Simulation summary

B2Al2NAs2P in P1; SCAN (remark: doubtful: it includes the strain energy of another functional's geometry); mixing enthalpy with respect to C2 B<sub>2</sub>Al<sub>2</sub>NP<sub>3</sub> and C2 B<sub>2</sub>Al<sub>2</sub>NAs<sub>3</sub>: -8.264 meV per atom